formula  symmetry  case  theory  calculated band gap [eV]  experimental value
Hf2Mo2Se5Te3  P3m1, trigonal  -  PBE+D3(BJ)  0.00  -
alpha-La2S3  -  +1.5% biaxial strain in the (001) plane  GGA-PBE  0.92  unstrained La2S3 (phase not stated): band gap = 2.8 eV
HfTi8  Amm2, orthorhombic  +2% biaxial strain in the (001) plane  GGA-PBEsol  0.00  -
Na2TaNbO6  C2  -  HSE06@PBE  5.83  -